Calculated properties

crystal, symmetry, case, method, remark, result
NdAg₆Zn₆ (011) surface, Immm, -, RPBE, "on the Zn side of (011), next to Zn, at a higher saddle than the lowest, with the bond at 1.53 Å", RPBE transition-state energy for O₂ dissociation -1.052 eV
Ca₈La₈Mn₇Fe₈GeO₄₈, P1, -, r2SCAN+U, -, mass density 5.69 g/cm^3; E_hull (compound itself excluded from the hull) 6 meV atom⁻¹
Cr₄Al₁₃Si₄, F4̄3m, compare: mixture, PBEsol against the same mixture relaxed again, -, formation energy with respect to competing phases (PBEsol) -97 meV atom⁻¹
Ta3C2, R-3m, "(0001) surface, sites: 2", "RPA, on RPBE's structures", -, CO adsorption energy (RPA) -2.34 eV
AgCu₂SbTe₄, I4̄2m, "neutral Te vacancy, under tellurium-rich conditions", r2SCAN+rVV10, -, defect formation energy 1.12 eV
YBiO₃, R3c, -, r2SCAN+rVV10, -, bulk elastic modulus 71 GPa
In₄AsP₃, P4̄3m, Al interstitial, a hydrogen-like model (on r2SCAN+rVV10's band mass), a hydrogen-like estimate, donor energy level below the bottom of the conduction band 0.01 eV
HfNbC, Pmn2₁, native C interstitial, DFT-r2SCAN, -, binding energy of a single interstitial C atom 1.26 eV; partial atomic volume of a single added C atom 0.5 Å3; change in the cell's net magnetic moment due to a single carbon interstitial 0.00 Bohr magnetons